DFT results

[DFT-HSE06] SiO2 (P6_322): calculated max. energy gap near EF = 7.317 eV, calculated HOMO-LUMO energy gap ΔEHL = 7.317 eV [observed: SiO2 (hexagonal, P3121): band gap = 8.9 eV (direct)]
[v2-sregTM] ScCrS3 (R-3), Sc-site Ca, sublattice concentration 1/6: net spin magnetic moment per cell = 17.07 μB, highest spin moment of any atom = 2.857 μB
[EAM (force field)] AuCu5 (P-62m), (10-10) face, film thickness 7.8 Å: surface energy γ = 1.56 J/m^2
[DFT-HSE06] Hf3Ge2 (P4/mbm), Hf-site Sn (4-fold site), sublattice concentration 1/18: electronic density of states near the Fermi level (within about 0.4 eV) = 0.394 states/eV per atom
[MVS] HfAuCuZn (F-43m), (110) surface, 8.9 Å film: electronic density of states near the Fermi level (within about 0.2 eV) = 0.511 states/eV per atom
[DFT-PBEsol] RuNi3Cu2 (P3m1), (11-20) face, film thickness 7.6 Å: calculated VBM–CBM gap = 0.00 eV
[HISS] Ni4Au2Cu3 (C2/m): net spin moment = 0.42 μB per atom
[DFT-PBEsol] HgTl2SnI4 (C2/m), neutral Sn on the I site (4-fold site), supercell of 24 atoms (remark: doubtful: the moment doesn't fit the electron count, so bands are partly filled on this k-mesh): calculated max. energy gap near EF = 0.526 eV, calculated HOMO-LUMO energy gap ΔEHL = 0.000 eV
[DFT-PBEsol] Fe4Ni5 (I4/mmm): lowest optical-branch frequency at the BZ center (negative for an imaginary mode) = 156.8 cm-1
[DFT-r2SCAN] Ca2AlSi, (010) film, thickness t ≈ 11 Å (ordered-cell indices): work function φ = 3.39 eV
[DFT-HSE06] V3Mo2Rh (P4/mmm), (101) face, film thickness 5.7 Å: electronic density of states near the Fermi level (within about 0.2 eV) = 0.872 states/eV per atom
[DFT-r2SCAN] A15 Nb3Ge (Pm-3n), Ir substituting for Ge, 6.25% Ir: unit-cell parameter a = 5.145 angstrom, mean distance between the dopant and its 12 nearest neighbours = 2.873 angstrom, ΔV_atom/V_atom = -0.157 %
[PET-OMat-S (machine-learned potential)] L12 Fe3Ni, (111) face, film thickness 8.0 Å: surface energy γ = 2.24 J/m^2
[DFT-r2SCAN] KSnBr3 (Cmcm): unit-cell parameter a = 4.348 angstrom, b lattice parameter = 14.23 angstrom, c-axis lattice parameter = 10.99 angstrom
[HSE06+D3(BJ)] AsP3 (Pm), sheet, 1 layer: calculated direct gap Eg,dir = 2.682 eV
[DFT-r2SCAN] MgSc2Ni (P4/mmm), Mg-site Zn, sublattice concentration 1/8: unit-cell parameter a = 3.220 angstrom, c-axis lattice parameter = 7.385 angstrom, mean distance between the dopant and its 12 nearest neighbours = 3.141 angstrom, ΔV_atom/V_atom = -2.936 %
[HISS] GaAl4As3Sb2 (I-4m2), (100) face, film thickness 4.2 Å: calculated direct gap Eg,dir = 2.291 eV
[DFT-r2SCAN] Fe3Ni3Pt8In2 (Fmm2): net spin moment = 0.90 μB per atom
[TASK] InAl8 (I4/mmm), (001) surface, 8.0 Å film (remark: doubtful): electronic density of states near the Fermi level (within about 0.2 eV) = 0.405 states/eV per atom
[DFT-HSE06] Sr4RhAg (C2/c), (010) surface, 14.4 Å film (remark: doubtful: it includes the strain energy of another functional's geometry): surface energy γ = 0.37 J/m^2
[r2SCAN+rVV10] AgBO2 (C2/c), (001) face, film thickness 9.5 Å: ionization potential (IP) = 6.54 eV
[HISS] La3Cr2N6 (I4/mmm): calculated VBM–CBM gap = 0.00 eV
[PET-OMAD-S (machine-learned potential)] LaPd4Zn7Ga (Cm), near pair (remark: doubtful): pair binding energy (negative = bound) = -0.102 eV
[DFT-PBEsol] MgAu7Al2 (Fmmm): unit-cell parameter a = 6.007 angstrom, b lattice parameter = 6.029 angstrom, c-axis lattice parameter = 19.44 angstrom